First-principles data

* MoH2Cp2 adsorbed on Mo(321) precovered with 10.8 NH per nm², 1.67 nm² cell: rev-vdW-DF2 (remark: a pose with a barely broken bond is lower; an adsorbed state may be short-lived) longest Mo-C bond length within the adsorbate 2.34 Å, longest C-C bond length within the adsorbate 1.44 Å, Mo-H bond length within the adsorbate 1.70 Å